DFT results

According to rVV10, monoclinic VSnTe4 in P2/m, monoclinic has a density of states within about 0.4 eV of the Fermi level of 0.740 states/eV per atom and a largest spin moment on one atom of 1.208 μB. At the revPBE level, monoclinic Nb6C5 ([100] axis strained uniaxially by -2.4%) shows a density of states within about 0.4 eV of the Fermi level of 0.354 states/eV per atom. According to DFT-r2SCAN, monoclinic HfTi7Si8 in Pm, monoclinic has a density of states within about 0.4 eV of the Fermi level of 0.354 states/eV per atom. At the DFT-PBEsol level, rhombohedral Ta6NbC7 in R-3m, rhombohedral (P = 9 GPa) shows a density of states within about 0.4 eV of the Fermi level of 0.305 states/eV per atom. At the DFT-PBE level, hexagonal Mg17La2 in P63/mmc, hexagonal (biaxially strained by -3% in the (11-20) plane) shows a density of states within about 0.4 eV of the Fermi level of 0.452 states/eV per atom, an energy relative to the unstrained cell of 12.64 meV/atom and a mean in-plane stress, positive in tension of -2.861 GPa. At the DFT-PBE level, monoclinic TiIr3O8 in C2/m, monoclinic (P = 5 GPa) shows a density of states within about 0.4 eV of the Fermi level of 0.402 states/eV per atom. According to DFT-r2SCAN, monoclinic SnCdO2 in Cm, monoclinic (Cm ordered phase, 33% dissimilar pairs) has a density of states within about 0.4 eV of the Fermi level of 0.064 states/eV per atom. According to DFT (LDA), rhombohedral Y2Zn17 in R-3m, rhombohedral ([0001] axis strained uniaxially by -1.2%) has a density of states within about 0.4 eV of the Fermi level of 0.228 states/eV per atom.